Simulation summary

At the PBEsol on r2SCAN geometries level, N on O's site (0.7 Å outside the electrode's outer plane; nearest its centre are N at 0.0 Å, N at 1.4 Å and Ti at 2.0 Å) in a stack of (010)-oriented monoclinic ZrO2 between two (001)-oriented TiN electrodes with O added at an areal density of 5.5 nm⁻² (remark: atoms' shifts narrowly missed their lab check; one small model of the interface; includes a wider rearrangement of the stack; atoms move off their sites) shows an initial-state N 1s binding energy shift due to the defect, for a single atom 3.1 Å from the defect centre of -0.25 eV, an initial-state O 1s binding energy shift due to the defect, for a single atom 3.1 Å from the defect centre of 0.20 eV, an initial-state N 1s binding energy shift due to the defect, for a single atom 3.3 Å from the defect centre of -0.13 eV and an initial-state N 1s binding energy shift due to the defect, for a single atom 3.4 Å from the defect centre of -0.11 eV.
At the PBEsol on HSE06 geometries level, an N vacancy (charge +1; 4.0 Å into the amorphous Si3N4 from the interface at the N face (000-1) of Al0.25Ga0.75N; nearest its centre are Si at 1.3 Å, N at 2.1 Å and Si at 2.2 Å) in a stack of Si3N4 on the polar faces of Al0.25Ga0.75N (remark: atoms' shifts narrowly missed their lab check; one small model of the interface) shows an initial-state N 1s binding energy shift due to the defect, for a single atom 2.7 Å from the defect centre of 0.64 eV, an initial-state N 1s binding energy shift due to the defect, for a single atom 2.8 Å from the defect centre of 0.59 eV, an initial-state contribution to the defect-induced N 1s binding-energy shift ΔE_B, averaged over 2 atoms 3.0 Å from the defect center (algebraically lower of 2 distinct shifts at that distance) of 0.39 eV, a defect-induced ΔE_B(N 1s) (initial state, one atom 3.0 Å from the defect center, higher of 2 distinct values there) of 0.49 eV, an initial-state Si 2p binding energy shift due to the defect, for a single atom 3.0 Å from the defect centre of 0.80 eV and an initial-state Si 2p binding energy shift due to the defect, for a single atom 3.1 Å from the defect centre of 0.40 eV.